[PBE] ordered Mg0.25Cd0.75 in Pm-3m, (111) slab, 10.3 Å film: density of states within about 0.2 eV of the Fermi level = 0.447 states/eV per atom
[PBE] ScNbGa2Sb2 in Amm2, (010) surface, 5.9 Å film (remark: doubtful: it includes the strain energy of another functional's geometry): surface energy = 0.97 J/m2